## Ge(110) surface with each topmost Ge atom bonded to one H atom, etch step (*Ge)(*GeH)2Ge(OCH3) + HF(g) → (*Ge)(*GeH)GeF(OCH3) + *GeH2 (HF breaking the Ge-Ge chain bond), simulation cell of 1.36 nm²
RPBE//r2SCAN+rVV10 results
remark: not checked against measurements
energy of adsorption before reaction (negative = favourable): -0.19 eV
product energy relative to the separated reactants: 1.19 eV
product energy relative to the separated reactants at the best site found: 1.12 eV

## rhombohedral LaAlO₃ (space group R-3c, No. 167), N on the O site paired with Ca on the La site, ground-state structure at each charge state q
DD-r2SCAN results
remark: rough, as the host's stress is far from linear; depends on the cell's size; not checked against measurements
defect relaxation volume in charge state +4 at EF = E_VBM: 12.2 Å3
Ω_rel for q = +4 with EF at the conduction-band minimum: 6.9 Å3
∂E^f/∂ε_biax, (001) plane, tensile ε > 0, q = +4, EF = VBM: -232 meV/%
strain derivative of the defect formation energy for uniaxial stress along [100] (tensile strain positive), charge state +4, EF at the VBM, minimum over defect orientations: -161 meV/%
maximum strain derivative of the defect formation energy over orientations, uniaxial tension along [100], charge state +4, Fermi level at the VBM: 127 meV/%

## wurtzite AlN (space group P63mc), interstitial Ti, charge +2, 2 unpaired electrons, no free-carrier scattering, 1e20 defects/cm³, averaged over directions
HSE06 (partly with r2SCAN force constants) + T-matrix and Boltzmann transport results
remark: the same calculation in r2SCAN missed its lab check on dopants that give free carriers; the defect's scattering is probably a little low; leaves out scattering by the defect's spin or reorientation
κ_lat at 300 K with defect-induced IFC changes alone (defect mass set to zero): 177 W m-1 K-1

## the gas-phase protolysis MoClF3 + HF → MoF4 + HCl
transition-state theory with Eckart tunneling on CCSD(T)//ωB97X-D3(BJ) results
remark: the same calculation in ωB97M-V missed its lab check on rates; its basis overbinds saddles with such heavy atoms, so the barrier is probably too low
log10 of the high-pressure-limit rate constant (cm³ molecule⁻¹ s⁻¹) at 100 °C: -18.7
log10 of the high-pressure-limit rate constant (cm³ molecule⁻¹ s⁻¹) at 200 °C: -17.5
log10 of the high-pressure-limit rate constant (cm³ molecule⁻¹ s⁻¹) at 300 °C: -16.7
log10 of the high-pressure-limit rate constant (cm³ molecule⁻¹ s⁻¹) at 400 °C: -16.1